GaAlPSb (space group Pmm2), -2% biaxial strain in the (010) plane by DFT-r2SCAN (remark: without LO-TO splitting) -> ω_max(Γ) 405 cm⁻¹
tetragonal Sr2ZrRuO6 (space group I4/m), -1.5% biaxial strain in the (001) plane by DFT-PBEsol -> net magnetization 0.20 Bohr magnetons per atom
trigonal Ge5C7 (space group P3m1) by GFN1-xTB (tight binding) -> modulus of rigidity (Hill average) 42.06 GPa, E_Hill 108.5 GPa, stiffness matrix element C11 291.2 GPa, stiffness matrix element C12 111.5 GPa, stiffness matrix element C13 13.33 GPa, stiffness matrix element C33 87.19 GPa
Ge3Si5C4 (space group P3m1), at 3 GPa by DFT (LDA) -> calculated band gap 0.00 eV
orthorhombic Fe2CoPtNi4 (space group Pmm2), +4.5% uniaxial strain along [010] by DFT-PBEsol -> mean atomic volume 11.5 Å3/atom
L12 NbIr3 by DFT-PBE -> density of states N(E) averaged over approximately EF ± 0.2 eV 0.400 states/eV per atom, average Fermi velocity 5.932 10⁵ m/s, modulus of rigidity (Hill average) 208.8 GPa, E_Hill 513.9 GPa, stiffness matrix element C11 529.6 GPa, stiffness matrix element C12 212.6 GPa
orthorhombic MgAs2O6 (space group Cmmm) by MACE-MPA-0 (machine-learned potential) -> lowest optical phonon frequency at Γ (imaginary shown as negative) 43.17 cm⁻¹
Ta4Ti3C7 (space group Cm), -1% biaxial strain in the (001) plane by SevenNet-0 (machine-learned potential) -> E_strained − E_unstrained 3.010 meV/atom, mean in-plane stress σ∥ (positive = tensile) -4.521 GPa
rhombohedral AuSbTe2 (space group R3m), -1.5% biaxial strain in the (0001) plane, other dimensions held by DFT-PBE -> mean nearest-neighbour distance 2.892 Å, distance from tellurium to the closest atom in its first coordination shell 2.809 Å, maximum first-shell bond length around tellurium 3.286 Å
K2PtCl6-type Rb2MoCl6 by DFT-r2SCAN -> density of states at the Fermi level 0.829 states/eV per atom, spin polarization near EF 100 %, highest spin magnetic moment among all atomic sites 1.410 μB
monoclinic ordered Hf0.5Zr0.5S2 (space group P21/m) by DFT-PBE -> calculated lowest direct bandgap 1.034 eV
monoclinic ZrHfCN (space group Cm), +2% biaxial strain in the (010) plane by revPBE -> calculated band gap 0.00 eV